We ran DFT (PBEsol) on monoclinic Ga2AgS3I in Cm, No. 8 and found that its formation energy is -0.6 eV/atom. We ran r2SCAN meta-GGA on GaAl2BN4 in P3m1 and found that its formation energy is -1.0 eV/atom. When tetragonal Cs2GeCl4Br2 in I4/mmm, No. 139 is calculated with r2SCAN+D3(BJ) (remark: doubtful: it includes the strain energy of another functional's geometry), the formation energy is -1.6 eV/atom. We ran BEEF-vdW on tetragonal VSbO5 in P4/nmm, No. 129 and found that its formation energy is -1.7 eV/atom. We ran r2SCAN meta-GGA on monoclinic ordered In0.75Al0.25Sb0.25As0.75 in Cm, No. 8 and found that its formation energy is -0.4 eV/atom. We ran optB88-vdW on hexagonal SnZrHfC in P-6m2, No. 187 and found that its formation energy is -0.8 eV/atom. When orthorhombic ordered Mg0.2Cd0.8Se0.2Te0.8 in Imm2, No. 44 is calculated with HSE06 hybrid DFT, the formation energy is -0.7 eV/atom. We ran WC on orthorhombic Al2BiLaO6 in Imm2, No. 44 (remark: doubtful: it includes the strain energy of another functional's geometry) and found that its formation energy is -2.8 eV/atom. When spinel MgGa2O4 in Fd-3m is calculated with HSE06 hybrid DFT, the formation energy is -2.2 eV/atom. We ran rev-vdW-DF2 on rhombohedral Ga4AlAsBi4 in R3m, No. 160 (remark: doubtful: it includes the strain energy of another functional's geometry) and found that its formation energy is 0.0 eV/atom. We ran r2SCAN meta-GGA on monoclinic ScY2N2 in Cm, No. 8 and found that its formation energy is -1.6 eV/atom. When rhombohedral Cd3BeTeSe3 in R3m, No. 160 is calculated with BEEF-vdW, the formation energy is -0.5 eV/atom. When orthorhombic CuPtMo2 in Pmm2, No. 25 is calculated with rSCAN (remark: doubtful: it includes the strain energy of another functional's geometry), the formation energy is -0.1 eV/atom. We ran BEEF-vdW on monoclinic ordered W0.5Mo0.5Si0.5Ge1.5 in Cm, No. 8 (remark: doubtful: it includes the strain energy of another functional's geometry) and found that its formation energy is -0.1 eV/atom. When monoclinic BiSbTe2Cl2 in Pm, No. 6 is calculated with optB88-vdW, the formation energy is -0.6 eV/atom. When NaHfS2 in R-3m is calculated with PET-MAD-S 1.6 (machine-learned potential), the formation energy is -1.7 eV/atom.